Computed values

| crystal | space group | functional | magnetic moment [μ_B/atom] |
|---|---|---|---|
| Si₂B₆As | #68 | r2SCAN+rVV10 | 0.00 |
| CdZn₃Mn₄S₈ | #35 | r2SCAN meta-GGA | 0.00 |
| Sr₃In₄Ga₂As₆ | #15 | r2SCAN meta-GGA | 0.00 |
| Sr18NiTi6Ge2O36 | Fmmm | r2SCAN meta-GGA | 0.00 |
| Ti₂Pt₂AlSb | #122 | DFT (PBEsol) | 0.00 |
| WRe3Co | Amm2 | r2SCAN meta-GGA | 0.00 |
| GaAlSb₂ | #156 | r2SCAN+rVV10 | 0.00 |
| Y₆FeSb₂ | #189 | r2SCAN meta-GGA | 0.06 |
| Nb₂Co₂InSb | #115 | r2SCAN+rVV10 | 0.00 |
| LiNiH₃ | #221 | r2SCAN meta-GGA | 0.00 |
| Na₂Zn₉Al₈ | #194 | r2SCAN meta-GGA | 0.00 |
| NbV2O6 | Pc | r2SCAN+U | 0.33 |